Calculated properties

rev-vdW-DF2 run on CH₂NH₂ on the (111) surface of platinum finished: shortest C-Pt distance (adsorbate C, surface Pt) = 2.07 Å, shortest N-Pt distance (adsorbate N, surface Pt) = 2.13 Å, C–H bond length in the adsorbate = 1.10 Å, C–N bond length in the adsorbate = 1.48 Å, N–H bond length in the adsorbate = 1.02 Å